Within DFT (PBEsol), Hf1 N4 Nb1 V2 (space group P-6m2) is found to have a mean distance to the nearest neighbour of 2.105 Å, a lattice constant a of 2.899 Å, a lattice constant c of 10.61 Å and a mean distance from the V site to its 6 nearest neighbours of 2.080 Å.
N4 Nb1 Ti3 (space group Cmmm) (lattice parameters set to HfTi3N4 values) was studied in DFT (PBEsol), where its mean distance to the nearest neighbour equals 2.128 Å and its mean distance from the Nb site to its 6 nearest neighbours equals 2.181 Å.
Within DFT (PBEsol), As1 Pd1 Se1 (space group P213) (lattice parameters set to NiAsSe values) is found to have a mean distance to the nearest neighbour of 2.388 Å and a mean distance from the Pd site to its 6 nearest neighbours of 2.407 Å.
Within DFT (PBEsol), sodium indate (space group R-3m) (uniaxial ε_[0001] = -2.25%, ε⊥ = 0) is found to have a mean distance to the nearest neighbour of 2.250 Å, a shortest distance from In to its first shell of neighbours of 2.198 Å and a longest distance from In to its first shell of neighbours of 2.198 Å.